Computed values

Compound	Space group	Method	Result
L21 ScCo2Ge	-	r2SCAN meta-GGA	formation energy -0.41 eV per atom
orthorhombic La3HfSe6	No. 58	r²SCAN+rVV10	states at Fermi level with spin-orbit coupling 0.22 per eV per atom
tetragonal Zr2TiN3	No. 139	r2SCAN meta-GGA	calculated band gap 0.00 eV
rhombohedral NpZr3N6	No. 148	r2SCAN meta-GGA	field gradient Vzz (Zr) -9.55 ×10²¹ V/m²; field gradient's asymmetry (Zr) 0.47; quadrupole coupling size (Zr) 40.6 MHz; highest NQR line (Zr) 11.7 MHz